Simulation summary

DFT-PBEsol predicts that trigonal HgZnS2 (#156) (remark: doubtful: the gap is so narrow that the bands may be inverted) has a direction-averaged hole mass mh (harmonic mean) of 0.127 m₀. DFT-PBEsol predicts that monoclinic ScIn2GaN4 (#8) (at 7.5 GPa) (remark: doubtful) has a direction-averaged hole mass mh (harmonic mean) of 1.212 m₀. GLLB-SC gives trigonal Cd2Cl3Br (#156) a direction-averaged hole mass mh (harmonic mean) of 1.188 m₀. SCAN predicts that Si4N4SO (Cm) (remark: doubtful) has a direction-averaged hole mass mh (harmonic mean) of 2.215 m₀. DFT-PBEsol gives monoclinic Cu2InAlO4 (#12) (+1% uniaxial strain along [100]) (remark: doubtful) a direction-averaged hole mass mh (harmonic mean) of 3.014 m₀ and a uniaxial stress σ (positive in tension) of 2.900 GPa. PBE+D3(BJ) gives trigonal W4S5Se3 (#156) (-1% biaxial strain in the (0001) plane) a direction-averaged hole mass mh (harmonic mean) of 0.906 m₀, an E_strained − E_unstrained of 3.589 meV atom⁻¹ and a mean in-plane stress σ∥ (positive = tensile) of -2.946 GPa. DFT-PBEsol predicts that calcite-type LuBO3 has a direction-averaged hole mass mh (harmonic mean) of 1.258 m₀. DFT (LDA) gives a two-dimensional crystal of Sb2Te3 (remark: doubtful) a direction-averaged hole mass mh (harmonic mean) of 0.867 m₀. AM05 gives rhombohedral NaLiTa2O6 (#146) (-3% biaxial strain in the (10-10) plane) (remark: doubtful) a direction-averaged hole mass mh (harmonic mean) of 2.474 m₀. PBE+D3(BJ) gives MgInAlO4 (R3m) a direction-averaged hole mass mh (harmonic mean) of 2.696 m₀. DFT-r2SCAN predicts that cubic HfO2 (#225) has a direction-averaged hole mass mh (harmonic mean) of 0.714 m₀. DFT (LDA) gives orthorhombic HfZr2TiO8 (#21) (-3% biaxial strain in the (001) plane) (remark: doubtful) a direction-averaged hole mass mh (harmonic mean) of 2.279 m₀. DFT-PBE gives rhombohedral GaAl4Sb5 (#160) (+1.5% biaxial strain in the (0001) plane, other dimensions held) a direction-averaged hole mass mh (harmonic mean) of 0.087 m₀, an E_strained − E_unstrained of 4.880 meV atom⁻¹ and a mean in-plane stress σ∥ (positive = tensile) of 1.692 GPa. DFT-r2SCAN gives Li2Sr6SbAsO12 (R-3) (+0.8% biaxial strain in the (11-20) plane) (remark: doubtful) a direction-averaged hole mass mh (harmonic mean) of 2.178 m₀. DFT (LDA) gives monoclinic Tl2SnGeCl6 (#6) a direction-averaged hole mass mh (harmonic mean) of 0.868 m₀. PBE+D3(BJ) gives trigonal W4Se5Te3 (#156) a direction-averaged hole mass mh (harmonic mean) of 0.992 m₀.